compound & system & theory & remark & result \\
\hline
gaseous YMe⁺ & doublet, cation of: methylyttrium & ωB97X-D3(BJ) & - & Y-C distance 2.197 Å \\
gaseous Y(tBu)Cl2 & - & PBE0-D3(BJ) & - & Y-C distance (centre to ligand) 2.288 Å; Y-Cl distance (centre to ligand) 2.463 Å; intrinsic atomic orbital charge on the central Y 1.25 e; Bader charge on the central Y 2.05 e \\
gaseous YCp & name: (cyclopentadienyl)yttrium & ωB97X-D3(BJ) & a ground state's spin is unsure & Y-C distance (center to ligand) 2.607 Å \\
gaseous YMeCl2 & - & PBE0-D3(BJ) & - & Y-C distance (centre to ligand) 2.310 Å; Y-Cl distance (centre to ligand) 2.452 Å; intrinsic atomic orbital charge on the central Y 1.38 e; Bader charge on the central Y 2.12 e \\